Calculated properties

At the r2SCAN+rVV10 level, the reaction H2Se(g) → SeH* + H* (dissociative adsorption; SeH goes to the In atom and H to the P atom) at two bonded surface atoms (bare In and bare P) on bare InP(110) (surface supercell of 1.47 nm²) shows a Bader charge of the reacting P atom at the transition state of -0.81 e, a Bader charge of the reacting In atom at the transition state of 0.96 e, a Bader charge of the reacting Se atom at the transition state of -0.18 e and a Bader charge of the reacting H atom at the transition state of 0.07 e.